Calculated properties

Mg2Ta3Mo2Si2N10 (R3m)
functional: r2SCAN meta-GGA
density ρ: 8.24 g cm⁻³
energy above the convex hull of competing phases: 75 meV per atom
cohesive energy: 6.18 eV/atom
D(EF): 0.13 per eV per atom

Pt-Ni-Al compound Pt2NiAl (P4/mmm)
functional: r2SCAN+rVV10
density ρ: 14.73 g cm⁻³
energy above the convex hull of competing phases: -32 meV per atom
cohesive energy: 5.92 eV/atom
D(EF): 0.41 per eV per atom

calcium cadmium oxide Ca3CdO4 (P4/mmm)
functional: r2SCAN+rVV10
density ρ: 4.59 g cm⁻³
energy above the convex hull of competing phases: 2 meV per atom
cohesive energy: 5.22 eV/atom

YWB4 (Cmmm)
functional: r2SCAN+rVV10
density ρ: 8.28 g cm⁻³
cohesive energy: 6.97 eV/atom
D(EF): 0.053 per eV per atom

potassium calcium gadolinium fluoride KCa6GdF16 (P-6m2)
functional: r2SCAN meta-GGA
density ρ: 4.08 g cm⁻³
energy above the convex hull of competing phases: 195 meV per atom

AgHgIS (P212121)
functional: r2SCAN+rVV10
density ρ: 6.73 g cm⁻³
energy above the convex hull of competing phases: -7 meV per atom
cohesive energy: 2.37 eV/atom
observed: AgHgIS (low-temperature orthorhombic): density = 6.68 g/cm³ (X-ray density)

Ru-Zn compound RuZn3 (I4/mmm)
functional: r2SCAN meta-GGA
density ρ: 9.11 g cm⁻³
energy above the convex hull of competing phases: 61 meV per atom
cohesive energy: 2.79 eV/atom
D(EF): 0.39 per eV per atom

CuLiMgS2Se2Si (P-421m)
functional: r2SCAN meta-GGA
density ρ: 3.38 g cm⁻³
energy above the convex hull of competing phases: 38 meV per atom
cohesive energy: 3.82 eV/atom